First-principles data

Compound  Case  Method  Remark  Result
reaction MoH2(EtCp)* → MoH(EtCp)* + H* on Mo(110)  -  rev-vdW-DF2  this method puts whole depositions too far uphill  reaction energy (each species adsorbed separately) -0.13 eV
surface reaction MoO2(NH3)Br2(ads) → MoO2(HBr)(NH2)Br(ads) on Mo/N-terminated β-Mo2N(001)  -  optB88-vdW//rev-vdW-DF2  this method puts whole depositions too far uphill  reaction energy (each species adsorbed separately) 1.36 eV
0.25 ML O(hcp)/Ru(0001) in the (2×2) phase  reaction Hf(NMe2)4 → C8H23HfN4* + H* (by C-H scission, on the surface's metal atoms; Hf(NMe2)4 = tetrakis(dimethylamido)hafnium), 1.01 nm² cell  rev-vdW-DF2//r2SCAN+rVV10  not checked against measurements  reaction energy (from the separated reactants to the adsorbed products) -2.06 eV
Si(110), with one H on each top Si atom  reaction Si-H* + SiCl4 → Si-SiCl3* + HCl, 1.25 nm² cell  HSE06-D3(BJ)//r2SCAN+rVV10  not checked against measurements  reaction energy (from the separated reactants to the adsorbed products) 0.24 eV; reaction energy (from the separated reactants to the separated products) 0.47 eV; desorption energy of the gaseous product 0.23 eV
dissociation of adsorbed SiHF into SiF* and H* on Si-terminated Mo3Si(110)  -  optB88-vdW//rev-vdW-DF2  not checked against measurements  reaction energy (each species adsorbed separately) 0.30 eV
hydrogenated amorphous carbon (a-C:H, 36 at.% H, C96H54 cell)  reaction C=C + H2O → C(OH)-CH of one molecule with one C=C bond, at one 1.34 Å bond picked as typical, with the attacked C bonded to 1 H and 2 C, and the double bond's other C to 3 C at angles of 117° and 126° to the bond  PBE0-D3(BJ) on r2SCAN+rVV10 geometries  the same calculation in r2SCAN+rVV10 missed its lab check on reaction energies; the glass is a bond-switching model  reaction energy (from the free gas and the empty glass, negative if favourable) 0.81 eV
amorphous SiO2 with 4.1 OH per nm²  reaction Mo(cht)(CO)3 → Mo(cht)(CO)2* + CO (Mo(cht)(CO)3 = tricarbonyl(cycloheptatriene)molybdenum) at a full inhibitor layer of (dimethylamino)trimethylsilane (bound by SiMe3(NMe2) + H* → SiC3H9* + C2H7N; 2.8 per nm²), less one molecule per cell,, 1.45 nm² cell  HSE06-D3(BJ)//r2SCAN+rVV10  not checked against measurements; one patch of a glass that a learned potential made; the slab has a lower form  reaction energy (from the separated reactants to the adsorbed products) 0.71 eV; reaction energy (from the separated reactants to the separated products) 0.86 eV
bare tungsten(110)  reaction [C2H5O]* + Hf(NMe2)4 → NMe2* + [C2H5O]Hf(NMe2)3 (Hf(NMe2)4 = tetrakis(dimethylamido)hafnium) at a full inhibitor layer of ethanol (bound by EtOH → C2H5O* + ½ H2; 6.7 per nm²), 1.48 nm² cell  r2SCAN+rVV10  not checked against measurements; the separated products may be too high  reaction energy (from the separated reactants to the separated products) 0.94 eV